Simulation summary

the rhombohedral BaNiF₆(112̄0)/rhombohedral MgPdF₆(213̄2̄) heterointerface was studied in r2SCAN+rVV10 with HSE06 band edges, where its valence band offset E_v(BaNiF₆) − E_v(MgPdF₆) equals -0.76 eV and its conduction band offset E_c(BaNiF₆) − E_c(MgPdF₆) equals -1.01 eV. Within r2SCAN+rVV10 with dielectric-dependent hybrid r2SCAN band edges, the cubic GaP(110)/tetragonal Si₃Ge(112) [diamond structure (110)] heterointerface (remark: not checked against measurements) is found to have a valence band offset E_v(GaP) − E_v(Si₃Ge) of -0.71 eV and a conduction band offset E_c(GaP) − E_c(Si₃Ge) of 0.79 eV. Within hybrid DFT (HSE06), the cubic AlAs(110)/tetragonal ZnGeAs₂(110) heterointerface, coincidence cell 4 (remark: this method missed its lab check) is found to have a valence band offset E_v(AlAs) − E_v(ZnGeAs₂) of -0.55 eV and a conduction band offset E_c(AlAs) − E_c(ZnGeAs₂) of 0.38 eV. Within r2SCAN+rVV10 with HSE06 band edges, the trigonal CaMg₂As₂(101̄1)/L-Mg₂NF(001) heterointerface is found to have a valence band offset E_v(CaMg₂As₂) − E_v(Mg₂NF) of 1.30 eV and a conduction band offset E_c(CaMg₂As₂) − E_c(Mg₂NF) of -0.53 eV. Within r2SCAN+rVV10 with HSE06 band edges, the orthorhombic MoO₃(100)/tetragonal Pr₂O₂Te(102) heterointerface (remark: 4f levels left out) is found to have a valence band offset E_v(MoO₃) − E_v(Pr₂O₂Te) of -3.08 eV and a conduction band offset E_c(MoO₃) − E_c(Pr₂O₂Te) of -2.13 eV. the X₁-La₂SiO₅(010)/cubic Li₂AgSb(110) heterointerface was studied in r2SCAN+rVV10 with HSE06 band edges, where its valence band offset E_v(La₂SiO₅) − E_v(Li₂AgSb) equals -5.02 eV and its conduction band offset E_c(La₂SiO₅) − E_c(Li₂AgSb) equals 0.56 eV. the cubic AlSb(110)/cubic InAs(110) heterointerface was studied in r2SCAN+rVV10 with HSE06 band edges, where its valence band offset E_v(AlSb) − E_v(InAs) equals 0.19 eV. Experimentally, the interface of AlSb with InAs has a valence band offset of 0.13 eV (AlSb's edge is the higher, (001) face). Within r2SCAN+rVV10 with HSE06 band edges, R-3m B6P(0001) on Fm-3m HfO2(111) is found to have a valence band offset E_v(B₆P) − E_v(HfO₂) of 1.96 eV and a conduction band offset E_c(B₆P) − E_c(HfO₂) of -0.27 eV. I-42d CuGaS2(103) on I-42d CuInS2(103) was studied in r2SCAN+rVV10 with dielectric-dependent hybrid r2SCAN band edges (remark: not checked against measurements), where its valence band offset E_v(CuGaS₂) − E_v(CuInS₂) equals -0.12 eV and its conduction band offset E_c(CuGaS₂) − E_c(CuInS₂) equals 1.01 eV. F-43m AlSb(110) on P-4m2 InGaSb2(100) [zincblende (110)], fit 2 was studied in r2SCAN+rVV10 (remark: not checked against measurements), where its valence band offset E_v(AlSb) − E_v(InGaSb₂) equals -0.55 eV and its conduction band offset E_c(AlSb) − E_c(InGaSb₂) equals 0.85 eV. I-42m Zr3GeO8(001) on Fm-3m MnS(100) was studied in r2SCAN+rVV10 with HSE06 band edges, where its valence band offset E_v(Zr₃GeO₈) − E_v(MnS) equals -3.12 eV and its conduction band offset E_c(Zr₃GeO₈) − E_c(MnS) equals -0.23 eV. Within r2SCAN+rVV10 with HSE06 band edges, C2/c Li3TaO4(001) on P63mc InN(11-20) is found to have a valence band offset E_v(Li₃TaO₄) − E_v(InN) of -1.89 eV and a conduction band offset E_c(Li₃TaO₄) − E_c(InN) of 3.58 eV. Within hybrid DFT (HSE06), I-42d AgAlTe2(110) on F-43m InAs(110) (remark: not checked against measurements) is found to have a valence band offset E_v(AgAlTe₂) − E_v(InAs) of -0.16 eV and a conduction band offset E_c(AgAlTe₂) − E_c(InAs) of 1.52 eV. Within r2SCAN+rVV10 with HSE06 band edges, the orthorhombic Ca₂Ge(100)/tetragonal TeO₂(101) heterointerface is found to have a valence band offset E_v(Ca₂Ge) − E_v(TeO₂) of 1.63 eV and a conduction band offset E_c(Ca₂Ge) − E_c(TeO₂) of -1.80 eV. I-42d ZnSiAs2(110) on P-4m2 InGaP2(100) [zincblende (110)] was studied in r2SCAN+rVV10 with dielectric-dependent hybrid r2SCAN band edges (remark: not checked against measurements), where its valence band offset E_v(ZnSiAs₂) − E_v(InGaP₂) equals 0.25 eV and its conduction band offset E_c(ZnSiAs₂) − E_c(InGaP₂) equals 0.12 eV. Within r2SCAN+rVV10 with HSE06 band edges, the δ-ZnCl₂(010)/hexagonal InGaO₃(101̄0) heterointerface is found to have a valence band offset E_v(ZnCl₂) − E_v(InGaO₃) of -0.82 eV and a conduction band offset E_c(ZnCl₂) − E_c(InGaO₃) of 1.45 eV. the tetragonal CdSnAs₂(100)/tetragonal InGaSb₂(001) [zincblende (100)] heterointerface, coincidence cell 3 was studied in r2SCAN+rVV10 with dielectric-dependent hybrid r2SCAN band edges (remark: not checked against measurements), where its valence band offset E_v(CdSnAs₂) − E_v(InGaSb₂) equals -0.45 eV and its conduction band offset E_c(CdSnAs₂) − E_c(InGaSb₂) equals -0.32 eV. the orthorhombic SrCaSi(100)/orthorhombic P(010) heterointerface was studied in r2SCAN+rVV10 with HSE06 band edges, where its valence band offset E_v(SrCaSi) − E_v(P) equals 0.20 eV and its conduction band offset E_c(SrCaSi) − E_c(P) equals 0.65 eV. Within hybrid DFT (HSE06), P-4m2 InGaAs2(001) [zincblende (100)] on I-42d MgGeP2(001) (remark: not checked against measurements) is found to have a valence band offset E_v(InGaAs₂) − E_v(MgGeP₂) of 0.72 eV and a conduction band offset E_c(InGaAs₂) − E_c(MgGeP₂) of -0.78 eV. Within r2SCAN+rVV10 with HSE06 band edges, the orthorhombic AlGaN₂(010) [wurtzite (10-10)]/monoclinic MgWO₄(010) heterointerface is found to have a valence band offset E_v(AlGaN₂) − E_v(MgWO₄) of 2.32 eV and a conduction band offset E_c(AlGaN₂) − E_c(MgWO₄) of 1.90 eV. F-43m CdTe(110) on Pm-3m SrTiO3(110) was studied in r2SCAN+rVV10 with HSE06 band edges, where its valence band offset E_v(CdTe) − E_v(SrTiO₃) equals 2.20 eV and its conduction band offset E_c(CdTe) − E_c(SrTiO₃) equals 0.15 eV. Within r2SCAN+rVV10 with HSE06 band edges, the rhombohedral SrCN₂(112̄0)/hexagonal Nd₂O₃(0001) heterointerface (remark: 4f levels left out) is found to have a valence band offset E_v(SrCN₂) − E_v(Nd₂O₃) of 0.27 eV and a conduction band offset E_c(SrCN₂) − E_c(Nd₂O₃) of -0.60 eV. the tetragonal CuInSe₂(110)/tetragonal CuGaTe₂(110) heterointerface was studied in r2SCAN+rVV10 with HSE06 band edges, where its valence band offset E_v(CuInSe₂) − E_v(CuGaTe₂) equals -0.42 eV. the cubic AlP(110)/cubic GaP(110) heterointerface was studied in r2SCAN+rVV10, where its valence band offset E_v(AlP) − E_v(GaP) equals -0.58 eV. As measured, the interface of AlP with GaP (zincblende) has a valence band offset of 0.55 eV (GaP's edge is the higher).